{"formula": "Ti2WNbTe8", "sg": "Pmm2, #25", "xc": "r²SCAN+rVV10", "ρ_calc [g/cc]": 7.085, "mean nearest-neighbor separation [Å]": 2.760, "a-axis lattice constant [Å]": 3.688, "cell parameter along the b axis [Å]": 13.88, "lattice parameter c [Å]": 6.378, "avg. NN distance at the Ti site (8 neighbors) [Å]": 3.000}